Calculated properties

m-phase Hf₀.₅Zr₀.₅O₂ (P21/c) with a cerium content of 6.25% of all cations, clamped to the polar phase's (001) plane at -2% biaxial strain, in its own lowest orientation, one quasi-random Hf15Zr15Ce2O64 cell by r²SCAN (remark: not checked against measurements) → calculated band gap (counting any defect levels) 2.60 eV
wurtzite Ga0.75Sc0.25N with B on 16.7% of the cation sites, stress-free, one quasi-random Ga28Sc12B8N48 cell by HSE06 (remark: this method missed its lab check) → calculated band gap (counting any defect levels) 3.38 eV